DFT results

Q: What does PET-OMAD-S (machine-learned potential) give for Ag2BiPS4 (C2/m, monoclinic)?
A: The volume is 19.0 A^3/atom.